Calculated properties

Crystal & Symmetry & Method & Result \\
\hline
ScLa$_{3}$Si$_{2}$ & Immm & r2SCAN & field gradient Vzz (Sc) 3.89 ×10²¹ V/m²; field gradient's asymmetry (Sc) 0.72; quadrupole coupling size (Sc) 20.7 MHz; highest NQR line (Sc) 4.19 MHz; field gradient Vzz (Si) 1.63 ×10²¹ V/m²; field gradient's asymmetry (Si) 0.21 \\
LiTl3Pu2S6 & C2/m & r²SCAN+rVV10 & field gradient Vzz (Li) -0.043 ×10²¹ V/m²; field gradient's asymmetry (Li) 0.64; quadrupole coupling size (Li) 0.042 MHz; highest NQR line (Li) 0.022 MHz \\